DFT results

Q: What does BLYP give for a neutral Ni vacancy (V(Ni)) in CaNi4Sb2 (No. 136) (28-atom cell, from the pure elements) (remark: doubtful: it includes the strain energy of another functional's geometry)?
A: The formation enthalpy is 0.24 eV.

Task: estimate the r²SCAN result for a neutral Hf vacancy (V(Hf)) (site 1 of 3) in Hf5ZrC2N4 (No. 164) (36-atom cell, from the pure elements).
Answer: formation enthalpy 2.06 eV

Task: estimate the DFT-LDA result for a neutral Mo vacancy (site 1 of 3) in Mo5RuIrAl (Pmm2) (32-atom cell, from the pure elements) (remark: doubtful: it includes the strain energy of another functional's geometry).
Answer: formation enthalpy 3.39 eV

Q: What does MACE-MPA-0 (machine-learned potential) give for a neutral native Sb interstitial (Sb(i)) in Ca3SbBr3 (No. 221) (28-atom cell, from the pure elements)?
A: The formation enthalpy is 2.16 eV.